Calculated properties

## La2OS2 (space group Pnma, no. 62)
r2SCAN results
electron density-of-states effective mass: 0.81 m₀
300 K effective density of conduction-band states N_C: 1.8e+19 per cm³
splitting between the lowest and second-lowest conduction bands: 0.01 eV
hole effective mass m_p*: 1.3 m₀
effective hole mass for density of states calculations: 1.4 m₀
effective valence band density of states (300 K): 4.1e+19 per cm³

## Li2BaBe4O6 (space group P4/ncc, no. 130)
HSE06 results
theoretical minimum direct band gap: 7.02 eV
theoretical SOC-corrected band gap: 6.90 eV
observed: band gap = 3.8 eV (undoped)

## RbNa2InBr6 (space group R3)
r2SCAN+rVV10 results
mean net atomic charge of Rb from Bader analysis: 0.85 e
mean net atomic charge of Na from Bader analysis: 0.88 e
mean net atomic charge of In from Bader analysis: 1.55 e
mean net atomic charge of Br from Bader analysis: -0.69 e

## Ba6Bi2NS (space group Fm-3m, no. 225)
r2SCAN+rVV10 results
V_zz(Ba): -26.3 ×10²¹ V/m²
electric field gradient asymmetry η at the barium nucleus: 0.00
modulus of the barium nuclear quadrupole coupling e²Qq/h: 150 MHz
maximum barium nuclear quadrupole resonance (NQR) frequency: 75.1 MHz
V_zz(Bi): 0.00 ×10²¹ V/m²
V_zz(N): 0.00 ×10²¹ V/m²